DFT results

| Formula | Space group | Functional | Result |
|---|---|---|---|
| K3RbF8 | Immm | PBEsol | highest Γ-point phonon frequency of the simulation cell 428.2 1/cm |
| Mg2HgS3 | Cc | HSE06 | highest Γ-point phonon frequency of the simulation cell 349.5 1/cm |
| Cr8NiPd | Cmmm | MACE-MPA-0 (machine-learned potential) | highest Γ-point phonon frequency of the simulation cell 282.7 1/cm |
| YNi2Si2 | I4/mmm | MACE-MPA-0 (machine-learned potential) | highest Γ-point phonon frequency of the simulation cell 373.5 1/cm |
| AuHSe | Aem2 | r2SCAN+D3(BJ) | highest Γ-point phonon frequency of the simulation cell 2334 1/cm |
| MgSiSb2 | I-42d | LDA | highest Γ-point phonon frequency of the simulation cell 343.9 1/cm |
| TiSnO4 | I41md | PBEsol | highest Γ-point phonon frequency of the simulation cell 755.8 1/cm; excess enthalpy over a mechanical mixture of P42/mnm SnO2 and P42/mnm TiO2 44.77 meV per atom |
| AgAuCuPSe4 | I-4 | PBEsol | highest Γ-point phonon frequency of the simulation cell 340.5 1/cm |
| TiBrCl2 | P1 | r2SCAN+D3(BJ) | highest Γ-point phonon frequency of the simulation cell 359.8 1/cm; max. atomic spin moment ms 0.852 Bohr magnetons |
| Sr3Ag2Zn | P2/m | PET-OMAD-S (machine-learned potential) | highest Γ-point phonon frequency of the simulation cell 128.9 1/cm |
| GaAt3 | C2/m | rVV10 | highest Γ-point phonon frequency of the simulation cell 152.2 1/cm |
| MoWTe4 | Pmm2 | rVV10 | highest Γ-point phonon frequency of the simulation cell 264.0 1/cm; excess enthalpy over a mechanical mixture of P-6m2 MoTe2 and P-6m2 WTe2 -1.393 meV per atom |
| TaMo5 | P2/m | EAM (force field) | highest Γ-point phonon frequency of the simulation cell 277.3 1/cm |
| AsTeCl | C2/m | rVV10 | highest Γ-point phonon frequency of the simulation cell 222.0 1/cm |
| Rb2KInI3Br | Pm | HSE06 | highest Γ-point phonon frequency of the simulation cell 106.9 1/cm; excess enthalpy over a mechanical mixture of P2/m Rb2KInBr4 and P2/m Rb2KInI4 3.575 meV per atom |
| CsAg2Cl2I | P21/m | r2SCAN | highest Γ-point phonon frequency of the simulation cell 216.1 1/cm |